Calculated properties

HSE06 predicts that IrPbTe4 (space group P2/m, monoclinic) (remark: doubtful: it includes the strain energy of another functional's geometry) has a formation energy of -0.2 eV/atom.

MACE-MPA-0 (machine-learned potential) gives CdHg2ZnTe4 (space group I-4) a formation energy of -0.3 eV/atom.

GGA-PBEsol gives Mn5Fe2Pt7 (space group P4/mmm, tetragonal) (remark: not the ground state) a formation energy of -0.2 eV/atom.

PET-OMAD-S (machine-learned potential) predicts that CdI3 (space group C2, monoclinic) has a formation energy of -0.6 eV/atom.

GGA-PBEsol gives La4Al3 (space group R-3, rhombohedral) a formation energy of -0.3 eV/atom.

LDA predicts that YTiF6 (space group Fm-3m, cubic) has a formation energy of -4.0 eV/atom.

GGA-PBEsol predicts that Mn3FePt4 (space group P2/m) has a formation energy of -0.2 eV/atom.

HSE06 predicts that CdHg3S4 (space group Pc, monoclinic) has a formation energy of -0.3 eV/atom.

r²SCAN predicts that V2NiRh (space group Cmcm) has a formation energy of -0.3 eV/atom.

HSE06 gives TaTiNb5Pd (space group Immm, orthorhombic) (remark: doubtful: it includes the strain energy of another functional's geometry) a formation energy of 0.0 eV/atom.

HSE06 predicts that CaFeC (space group P4/nmm, tetragonal) (remark: doubtful: it includes the strain energy of another functional's geometry) has a formation energy of 0.4 eV/atom.

GGA-PBEsol gives Sc3Sn (space group Pm-3m, cubic) a formation energy of -0.5 eV/atom.

LDA gives Hf2MnIr2NiAl2 (space group P-4m2, tetragonal) (remark: doubtful: it includes the strain energy of another functional's geometry) a formation energy of -0.8 eV/atom.

r²SCAN gives Ga5In3N7As (space group P3m1, trigonal) (remark: doubtful: it includes the strain energy of another functional's geometry) a formation energy of -0.2 eV/atom.

rSCAN predicts that CaZrP2O8 (space group C2/m, monoclinic) (remark: doubtful: it includes the strain energy of another functional's geometry) has a formation energy of -3.1 eV/atom.

HSE06 predicts that Zn4C (space group Pm-3m, cubic) (remark: doubtful: it includes the strain energy of another functional's geometry) has a formation energy of 0.6 eV/atom.